First-principles data

crystal	symmetry	case	theory	remark	result
ordered BeSe0.5S0.5	P-4m2, #115	temperature: 300, mass of: Be, mass: 3.0	Boltzmann equation in r²SCAN+rVV10, with Be's mass set to 3	-	r2SCAN Boltzmann-transport lattice thermal conductivity κ_lat at room temperature, averaged over x, y and z, with the mass of one element artificially changed 116.65 W/m·K; r2SCAN Boltzmann-transport lattice thermal conductivity κ_l along the best-conducting direction at room temperature after mass substitution on one element 129.83 W/m·K; r2SCAN BTE phonon thermal conductivity κ_ph in the direction of poorest heat conduction at room temperature, with one element assigned a different mass 90.29 W/m·K; κ_lat anisotropy ratio (max/min) at room temperature from the r2SCAN phonon BTE with mass substitution on a single element 1.44; r2SCAN BTE isotope-pure κ_ph at room temperature, averaged over directions, with one element assigned a different mass 163.26 W/m·K; r²SCAN BTE mode-averaged phonon linewidth normalized by frequency at room temperature with mass substitution on one element 0.27 %
tungsten phosphide	P-6m2, #187	-	r²SCAN, harmonic	-	r2SCAN wavenumber of the lowest Γ-point optical phonon (negative when imaginary) 397 cm-1; max. phonon frequency at q = 0 (r2SCAN, without NAC) 405 cm-1; lowest r2SCAN vibrational frequency among modes that double the unit cell (negative for an imaginary mode) 99 cm-1; r2SCAN most negative phonon frequency (0 if no imaginary modes) 0 cm-1; highest frequency in the r²SCAN phonon dispersion 460 cm-1; centre of gravity of the r²SCAN vibrational density of states 269 cm-1
Cs3MgTiBr9	P6_322, #182	-	DD-r²SCANH with spin-orbit coupling	-	excess of the smallest direct bandgap over the fundamental bandgap at the DD-r2SCANH level 0.02 eV
KUS3	P63/mmc	-	r²SCAN	-	net magnetization 0.0 μB per atom
Zn8Si18O41(BO3)2	C2, #5	gap: HSE06, wavelength: 355, thickness: 500	r²SCAN with independent particles and HSE06's gap, at long wavelengths	-	static refractive index in the independent-particle approximation 1.52; independent-particle birefringence Δn in the long-wavelength limit 0.011
Fe2VAl	Fm-3m	-	r²SCAN	-	bulk modulus B_0 239 GPa
V2B2N2(BF4)F3	P312, #149	-	r²SCAN+U+rVV10	-	volume per atom 13 Å3/atom
Au3NbTe4	P-43m, #215	temperature: 900, bands: hse06, carriers: electrons, doping: 19	AMSET without the carriers' screening of phonons (r²SCAN's bands fitted to HSE06's, with spin-orbit coupling)	-	AMSET thermopower at n = 10¹⁹ cm⁻³ and T = 900 K -626 uV/K; (S²σ)_max (n-type, T = 900 K, AMSET) 27.0 μW/(cm K²); n-type PF_max at 900 K (AMSET, best axis) 27.0 μW/(cm K²); best-to-worst-axis S²σ ratio at 900 K from AMSET, at the electron concentration that maximizes the best-axis S²σ 1.0; peak n-type ZT at 900 K with an assumed lattice thermal conductivity 1.64
PbHfS3	Pnma, #62	-	G0W0@r²SCAN (with r²SCAN's spin-orbit coupling added)	-	calculated E_g^dir (G0W0+SOC) 2.06 eV; calculated minimum direct gap minus fundamental gap from G0W0 with spin-orbit coupling 0.23 eV
beryllium phosphorus nitride	P2_1/m, #11	-	HSE06	-	calculated band gap 4.0 eV
Y3ScO6	Ia-3, #206	-	HSE06	-	net magnetization 0.0 μB per atom
ordered BeTe0.8Se0.2	Imm2, #44	-	HSE06	-	calculated band gap 2.5 eV
Ag2ZnSiTe4	I-42m, #121	temperature: 300	r²SCAN	-	lattice thermal conductivity along the c axis at room temperature (BTE, r2SCAN) 1.06 W/m·K
BaMgCdAs2	P4/nmm, #129	carriers: both	HSE06	-	minimum vertical separation between the two highest valence bands near the VBM (HSE06) 0.19 eV; e–h direction contrast at the HSE06 level 51.2; averaged effective mass of the heavier carrier type with the HSE06 hybrid functional 0.51 m₀
Al6WO12	P1	(101) surface	r²SCAN	may be polar	surface energy per unit area 1.8 J m⁻²
In4Bi3	I-43d, #220	(321) face	r²SCAN	-	surface energy per unit area 0.3 J m⁻²